With rev-vdW-DF2, we obtain for ordered GeSe₀.₂₅S₀.₇₅ (space group Pm, #6) a hole mass (harmonic mean over directions) of 0.469 m_e.
Calculations on ZnSnPAs (space group I2₁2₁2₁, #24) with PBEsol (remark: without LO-TO splitting) yield a highest zone-center phonon of 323 cm⁻¹.
With PBE, we obtain for YLuO₃ (space group P3m1, #156) a volume of 13.4 Å³ per atom.
With LDA, we obtain for InBAl₂As₄ (space group Pm, #6) (uniaxial strain ∥ [100]: -1.6%) an energy relative to the unstrained cell of 1.560 meV/atom and a uniaxial stress, positive in tension of -1.427 GPa.
Calculations on GaBNSb (space group Pmn2₁, #31) with PBEsol yield a volume of 14.7 Å³ per atom.
Calculations on Hf4CdSnC2 (space group P-6m2) with SevenNet-l3i5 (machine-learned potential) (remark: without LO-TO splitting) yield a highest zone-center phonon of 501 cm⁻¹.
Calculations on rock-salt lanthanum phosphide (space group Fm3̄m, #225) (biaxial ε∥ = -1.2%, (001) plane) with PBE yield an energy relative to the unstrained cell of 4.787 meV/atom and a mean in-plane stress, positive in tension of -2.360 GPa.
With SevenNet-l3i5 (machine-learned potential), we obtain for SnPtS4 (space group P2/m) (remark: doubtful: it includes the strain energy of another functional's geometry) a formation energy of -0.33 eV per atom.
Calculations on Dy₂FeCo₂Ga₉ (space group Cmcm, #63) with PBE yield a formation energy of -0.44 eV per atom.
With PET-OMat-S (machine-learned potential), we obtain for ordered BaSi₁.₅Ge₀.₅ (space group Imm2, #44) (uniaxial strain ∥ [010]: +3%) an energy relative to the unstrained cell of 3.253 meV/atom and a uniaxial stress, positive in tension of 1.347 GPa.
With LDA, we obtain for Ba₂OBr₂ (space group Ibam, #72) (remark: without LO-TO splitting) a highest zone-center phonon of 419 cm⁻¹.
With PBEsol, we obtain for NbMoN₂ (space group P3̄m1, #164) (biaxial ε∥ = -2%, (0001) plane) a volume of 9.8 Å³ per atom.
With PBE, we obtain for RbAgCuBr₄ (space group I4̄m2, #119) a density of states within about 0.4 eV of the Fermi level of 0.218 states/eV per atom.
With GFN1-xTB (tight binding), we obtain for beta-Si3N4 (space group P63/m) (started as P63) a computed band gap of 4.86 eV. As measured, Si3N4 (amorphous) has a band gap of 5.0 eV (approximate value).
With PBE, we obtain for BaZnNF (space group P4/nmm, #129) a density of 5.944 g/cm³, a mean distance to the nearest neighbour of 2.390 Å, a lattice constant a of 3.825 Å, a lattice constant c of 9.000 Å and a mean distance from the N site to its 4 nearest neighbours of 2.197 Å.
With LDA, we obtain for TiSiO₄ (titanium orthosilicate) (space group P2, #3) (remark: doubtful) a hole mass (harmonic mean over directions) of 2.219 m_e.
With GFN1-xTB (tight binding), we obtain for InGaP2 (space group P3m1) (+3% uniaxial strain along [11-20]) a volume of 24.5 Å³ per atom.
With PET-MAD-S 1.6 (machine-learned potential), we obtain for GeSi₅C₅Sn (space group Cm, #8) ([100], [010] shear strain component = +3.6%) an energy relative to the unstrained cell of 5.431 meV/atom and a shear stress of 3.868 GPa.
With PET-MAD-S 1.6 (machine-learned potential), we obtain for Li₃Ag (space group Fm3̄m, #225) a shear modulus (Hill average) of 8.48 GPa, a Young's modulus (Hill average) of 22.90 GPa, an elastic constant C11 of 27.82 GPa, an elastic constant C12 of 24.36 GPa, an elastic constant C44 of 20.70 GPa and a Poisson's ratio (Hill average) of 0.350.
Calculations on ordered Ga₀.₅Al₀.₅Sb (space group P3m1, #156) with LDA yield a bulk modulus of 56 GPa.
Calculations on Bi₂FeAlO₆ (space group R3, #146) with mBJ (remark: not the ground state) yield an electron effective mass of 3.35 electron masses.
Calculations on W3MoGeSi7 (space group I4mm) with PBEsol yield a formation energy of -0.43 eV per atom.
Calculations on HfWTi2O8 (space group Cmm2) with SCAN yield a magnetic moment of 0.17 μB per atom.
Calculations on NbP (space group I41md) with r2SCAN (remark: doubtful: it includes the strain energy of another functional's geometry) yield a formation energy of -1.06 eV per atom.